[r²SCAN] Cd solute atom in the Σ9 (221)/[1-10] symmetric tilt GB of face-centred cubic Al, on an Al site at a distance of 3.9 Å from the grain boundary plane, 1 solute atom per 0.96 nm² of boundary (remark: this method missed its lab check): segregation energy relative to a substitutional site in bulk Al (negative = favorable segregation) = -0.04 eV